Computed values

When monoclinic Cu2CdGeSe3S (space group Cm) is calculated with r²SCAN+rVV10, the net magnetization is 0.00 Bohr magnetons per atom.